Relaxed structures from a DFT study of the reaction NH2(g) + H* → NH3(g) (abstraction by a radical) at a surface N atom on H-covered GaN(000-1)

They can include metastable forms and reference structures, such as a clean host or a free molecule. Learned potentials proposed many of the starting structures, and made any amorphous part.

A slab (Ga48H29N52, net moment 1 μB), relaxed in r2SCAN+rVV10 with the first 45 atoms held:
129
Lattice="11.0051 0 0 -5.5026 9.5307 0 0 0 27.5" pbc="T T F"
H 0.884 0.057 6
H 2.359 0.795 6
H 7.762 2.325 6
H 6.386 3.234 6
H 7.861 3.972 6
H 2.26 5.502 6
H 0.884 6.411 6
H 2.359 7.149 6
H -3.243 8.679 6
N 1.834 0 6.337
N 7.337 3.177 6.337
N 1.834 6.354 6.337
H 7.337 0 6.707
H -0.917 1.588 6.707
H 4.586 1.588 6.707
H 1.834 3.177 6.707
H -0.917 4.765 6.707
H 4.585 4.765 6.707
H -3.668 6.354 6.707
H -0.917 7.942 6.707
H 4.585 7.942 6.707
Ga 1.834 0 8.277
Ga 7.337 0 8.277
Ga -0.917 1.588 8.277
Ga 4.586 1.588 8.277
Ga 1.834 3.177 8.277
Ga 7.337 3.177 8.277
Ga -0.917 4.765 8.277
Ga 4.585 4.765 8.277
Ga -3.668 6.354 8.277
Ga 1.834 6.354 8.277
Ga -0.917 7.942 8.277
Ga 4.585 7.942 8.277
N 3.668 0 8.915
N 9.171 0 8.915
N 0.917 1.588 8.915
N 6.42 1.588 8.915
N -1.834 3.177 8.915
N 3.668 3.177 8.915
N 0.917 4.765 8.915
N 6.42 4.765 8.915
N -1.834 6.354 8.915
N 3.668 6.354 8.915
N -4.585 7.942 8.915
N 0.917 7.942 8.915
Ga 9.171 0 10.849
Ga 3.668 3.177 10.849
Ga -1.834 6.354 10.849
Ga 3.664 0 10.862
Ga 0.919 1.585 10.862
Ga 6.423 1.593 10.863
Ga 9.166 3.177 10.863
Ga 0.919 4.77 10.863
Ga 6.422 4.761 10.863
Ga 3.664 6.354 10.863
Ga -4.584 7.946 10.863
Ga 0.92 7.938 10.863
N 1.834 0 11.514
N 7.337 0 11.503
N -0.917 1.589 11.503
N 4.586 1.588 11.502
N 1.833 3.177 11.502
N 7.337 3.177 11.518
N -0.917 4.765 11.503
N 4.586 4.766 11.502
N -3.669 6.354 11.504
N 1.834 6.354 11.517
N -0.917 7.942 11.502
N 4.586 7.942 11.504
Ga 7.325 0.001 13.444
Ga -0.913 1.597 13.442
Ga 4.592 1.581 13.442
Ga 1.825 3.179 13.442
Ga -0.91 4.756 13.444
Ga 4.591 4.775 13.443
Ga 7.326 6.353 13.445
Ga -0.912 7.95 13.442
Ga 4.59 7.933 13.445
Ga 1.834 -0.001 13.461
Ga 7.336 3.177 13.469
Ga 1.834 6.354 13.468
N 3.674 0 14.096
N 9.171 0 14.095
N 0.914 1.593 14.098
N 6.415 1.582 14.103
N -1.825 3.177 14.099
N 3.668 3.178 14.088
N 0.913 4.758 14.102
N 6.415 4.773 14.102
N -1.834 6.354 14.095
N 3.677 6.354 14.103
N 0.913 7.95 14.1
N 6.417 7.938 14.104
Ga 3.602 0.005 16.045
Ga 9.169 0 16.011
Ga 0.954 1.531 16.046
Ga 3.669 3.174 16.005
Ga -1.833 6.353 16.011
Ga 6.452 1.655 16.064
Ga 9.096 3.178 16.054
Ga 6.454 4.699 16.06
Ga 0.957 4.829 16.06
Ga 3.594 6.35 16.06
Ga 0.955 7.878 16.055
Ga -4.549 8.005 16.057
N 7.335 0 16.639
N -0.914 1.59 16.636
N 4.586 1.587 16.632
N 1.833 3.177 16.632
N -0.916 4.764 16.638
N 4.584 4.763 16.64
N 7.335 6.355 16.64
N -0.918 7.946 16.636
N 4.587 7.941 16.64
N 1.836 0.002 16.703
N 7.339 3.178 16.692
N 1.833 6.355 16.693
H 4.529 1.623 17.652
H 10.08 1.577 17.656
H 1.89 3.164 17.652
H 4.564 4.726 17.659
H -0.926 4.78 17.658
H -3.65 6.35 17.659
H -0.925 7.934 17.655
H 4.573 7.956 17.659
H 1.85 9.53 17.659
H 2.323 0.774 18.538
N 2.74 1.438 19.228
H 2.294 1.207 20.122

A slab (Ga48H29N52, net moment 1 μB), relaxed in r2SCAN+rVV10 with the first 45 atoms held:
129
Lattice="11.0051 0 0 -5.5026 9.5307 0 0 0 27.5" pbc="T T F"
H 0.884 0.057 6
H 2.359 0.795 6
H 7.762 2.325 6
H 6.386 3.234 6
H 7.861 3.972 6
H 2.26 5.502 6
H 0.884 6.411 6
H 2.359 7.149 6
H -3.243 8.679 6
N 1.834 0 6.337
N 7.337 3.177 6.337
N 1.834 6.354 6.337
H 7.337 0 6.707
H -0.917 1.588 6.707
H 4.586 1.588 6.707
H 1.834 3.177 6.707
H -0.917 4.765 6.707
H 4.585 4.765 6.707
H -3.668 6.354 6.707
H -0.917 7.942 6.707
H 4.585 7.942 6.707
Ga 1.834 0 8.277
Ga 7.337 0 8.277
Ga -0.917 1.588 8.277
Ga 4.586 1.588 8.277
Ga 1.834 3.177 8.277
Ga 7.337 3.177 8.277
Ga -0.917 4.765 8.277
Ga 4.585 4.765 8.277
Ga -3.668 6.354 8.277
Ga 1.834 6.354 8.277
Ga -0.917 7.942 8.277
Ga 4.585 7.942 8.277
N 3.668 0 8.915
N 9.171 0 8.915
N 0.917 1.588 8.915
N 6.42 1.588 8.915
N -1.834 3.177 8.915
N 3.668 3.177 8.915
N 0.917 4.765 8.915
N 6.42 4.765 8.915
N -1.834 6.354 8.915
N 3.668 6.354 8.915
N -4.585 7.942 8.915
N 0.917 7.942 8.915
Ga 9.171 0 10.849
Ga 3.668 3.177 10.849
Ga -1.834 6.354 10.849
Ga 3.663 0 10.863
Ga 0.919 1.584 10.863
Ga 6.422 1.593 10.863
Ga 9.166 3.176 10.863
Ga 0.919 4.769 10.863
Ga 6.422 4.761 10.863
Ga 3.664 6.354 10.862
Ga -4.583 7.947 10.863
Ga 0.919 7.939 10.862
N 1.834 0 11.517
N 7.336 0 11.504
N -0.917 1.589 11.504
N 4.585 1.588 11.503
N 1.834 3.177 11.502
N 7.336 3.177 11.517
N -0.917 4.765 11.502
N 4.585 4.766 11.504
N -3.669 6.354 11.504
N 1.835 6.355 11.514
N -0.917 7.942 11.504
N 4.585 7.942 11.503
Ga 7.327 0.001 13.443
Ga -0.911 1.598 13.444
Ga 4.59 1.58 13.444
Ga 1.825 3.175 13.442
Ga -0.915 4.757 13.441
Ga 4.59 4.772 13.444
Ga 7.326 6.353 13.444
Ga 4.591 7.935 13.443
Ga -0.913 7.95 13.444
Ga 1.834 0.001 13.468
Ga 7.337 3.177 13.467
Ga 1.835 6.356 13.46
N 3.677 0 14.1
N 9.171 0 14.096
N 0.913 1.595 14.102
N 6.416 1.581 14.101
N -1.826 3.177 14.101
N 3.668 3.177 14.097
N 0.914 4.761 14.09
N 6.415 4.772 14.101
N -1.834 6.354 14.097
N 3.674 6.354 14.1
N 0.914 7.948 14.101
N 6.415 7.935 14.1
Ga 9.173 0.003 16.012
Ga 3.662 3.175 16.015
Ga 0.951 4.818 16.037
Ga -1.834 6.35 16.015
Ga 3.592 0.001 16.055
Ga 0.957 1.527 16.061
Ga 6.456 1.655 16.056
Ga 9.097 3.177 16.057
Ga 6.457 4.699 16.056
Ga 3.599 6.353 16.051
Ga 0.953 7.882 16.052
Ga -4.547 8.007 16.055
N 7.335 -0.001 16.638
N -0.915 1.591 16.64
N 4.587 1.586 16.639
N 1.83 3.179 16.634
N -0.912 4.763 16.635
N 4.585 4.767 16.64
N 7.334 6.353 16.639
N -0.915 7.943 16.639
N 4.586 7.94 16.639
N 7.337 3.177 16.692
N 1.833 6.352 16.692
N -3.668 9.529 16.691
H 7.355 0.005 17.658
H 4.572 1.605 17.658
H 10.085 1.582 17.66
H 1.815 3.218 17.655
H 4.577 4.744 17.659
H -0.892 4.76 17.655
H -3.652 6.352 17.658
H -0.929 7.93 17.659
H 4.579 7.958 17.658
H 1.637 5.628 18.584
N 1.277 4.953 19.293
H 1.073 5.526 20.119
